Q: What does r²SCAN give for Ca2ZnSn3 (space group P63/mmc, No. 194)?
A: The real relative permittivity (n² − k²) at 633 nm is 25 and the ε″(633 nm) is 30.

Task: estimate the r²SCAN result for K2CuBr3 (space group Pnma, No. 62).
Answer: r2SCAN-calculated gap in the absence of spin-orbit effects 2.50 eV

Task: estimate the r²SCAN+rVV10 result for CdHfCl6 (space group P-31c).
Answer: formation energy from the elements -1.9 eV/atom

Task: estimate the r²SCAN result for Ta5Ga3B (space group P63/mcm, No. 193).
Answer: lightness (L*) 78, a* (CIELAB colour) -3, b* value 2 and CIELAB chroma C* 3

Q: What does r²SCAN+rVV10 give for Cs4SiS4 (space group P42/nmc, No. 137)?
A: The distance to the convex hull is 16 meV/atom, the cohesive energy (E_coh) is 3.65 eV/atom and the D_calc is 3.64 g/cm^3.

Q: What does r²SCAN give for Ca2Cu3ZnP4 (space group P-4m2, No. 115)?
A: The incompressibility is 94 GPa.

Q: What does r²SCAN+rVV10 give for Sr2BiInTe5 (space group Cmc21, No. 36)?
A: The mean net atomic charge of Sr from Bader analysis is 1.51 e, the mean net atomic charge of Bi from Bader analysis is 0.83 e, the mean net atomic charge of In from Bader analysis is 0.77 e and the mean net atomic charge of Te from Bader analysis is -0.92 e.

Q: What does r²SCAN give for CaZn5Ga2 (space group Immm)?
A: The spectral width of the indefinite-permittivity range is 0.00 eV and the average interband dielectric loss factor ε″ over the 800–2500 nm band is 31.

Task: estimate the r²SCAN+U result for LuTiO3 (space group Cc, No. 9).
Answer: elastic tensor component C46 -0.7 GPa

Task: estimate the r²SCAN result for Sc2Rh4Ir2B (space group I4/mmm).
Answer: boron 2p occupation number per atom 2.5 and mean energy of the filled boron 2p states measured from the Fermi level -4.94 eV

Q: What does r²SCAN give for YMn4Ga4Al4 (space group I4/mmm)?
A: The lightness (L*) is 74, the a* (CIELAB colour) is 1, the b* value is -1 and the CIELAB chroma C* is 2.

Task: estimate the r²SCAN result for BiCuSnS4 (space group Imma, No. 74).
Answer: lightness (L*) 63, a* (CIELAB colour) -1, b* value -7 and CIELAB chroma C* 8

Task: estimate the r²SCAN result for CeZnSbN (space group P4/nmm, No. 129).
Answer: electron DOS effective mass 16 m_0, effective DOS Nc (T = 300 K) 1.5e+21 per cm³, E_CB2 − E_CB1 0.00 eV, hole effective mass mh* 0.54 m_0, mdh* 1.4 m_0 and effective valence band density of states (300 K) 4e+19 per cm³

Q: What does r²SCAN shifted to the HSE06 gap give for Cs2TiF7 (space group C2/c, No. 15)?
A: The refractive index n (λ → ∞) is 1.75, the clamped-ion dielectric permittivity ε(∞) is 3.07, the n(589 nm) is 2.64, the Δn(λ → ∞) is 0.413, the birefringence at 589 nm is 2.325 and the energy at which direct absorption first reaches 1 per micrometre is 2.01 eV.

Q: What does r²SCAN+U give for Rb4CuCd3F12 (space group I4/mmm)?
A: The rubidium 4p occupation number per atom is 6.0, the Rb 4p-band center vs. VBM (occupied states) is -8.81 eV, the copper 3d occupation number per atom is 9.1, the Cu 3d-band center vs. VBM (occupied states) is -3.25 eV, the cadmium 4d occupation number per atom is 9.9 and the Cd 4d-band center vs. VBM (occupied states) is -6.11 eV.

Task: estimate the r²SCAN result for Pt4Cd3Al (space group P4/mmm, No. 123).
Answer: average interband dielectric loss factor ε″ over the 800–2500 nm band 32